r²SCAN+rVV10//rev-vdW-DF2 predicts that RhCp/Rh(100) (simulation cell of 1.82 nm² in the surface plane) (remark: not checked against measurements; at best metastable in rev-vdW-DF2) has a mean formation energy per adsorbate at 4.4 per nm², against Rh(s), CH4(g) and H2(g) of 5.39 eV.
rev-vdW-DF2 predicts that acac adsorbates on Ni2Al3(10-11) with Al termination (1.93 nm² cell, acac: acetylacetonate) (remark: not checked against measurements) has an adsorbate formation energy, averaged over all adsorbates at 3.6/nm², with respect to CH4(g), H2O(g) and H2(g) of 2.72 eV.
optB88-vdW//rev-vdW-DF2 predicts that an adlayer of HCOO on Ir(100) (1.19 nm² cell) has an adsorbate formation energy, averaged over all adsorbates at 8.4/nm², with respect to H2O(g), CH4(g) and H2(g) of 1.26 eV and an adsorbate formation energy, averaged over all adsorbates at 10.1/nm², with respect to H2O(g), CH4(g) and H2(g) of 1.76 eV.
r²SCAN+rVV10//rev-vdW-DF2 gives P-covered RuAl(110) surface with Al/Ru termination (atomic P adlayer) (simulation cell of 1.01 nm² in the surface plane) (remark: not checked against measurements; at best metastable in rev-vdW-DF2; a forced packing, past saturation; the slab's lower magnetic state isn't used) an average formation energy per adsorbate at a coverage of 17.8 nm⁻², relative to gas-phase PH3 and H2 of -0.68 eV.
optB88-vdW//rev-vdW-DF2 gives an adlayer of atomic F on Al-terminated D023-ZrAl3(110) (simulation cell of 1.47 nm² in the surface plane) (remark: not checked against measurements) an average formation energy per adsorbate with respect to F2 gas, 0.7 adsorbates/nm² of -4.66 eV and an average formation energy per adsorbate with respect to F2 gas, 2.0 adsorbates/nm² of -4.67 eV.